Calculated properties

crystal, space group, case, functional, surface energy [J/m2]
thallium indium sulfide TlIn5S7, "P2_1/m, No. 11", (10-2) face, r²SCAN+rVV10, 0.4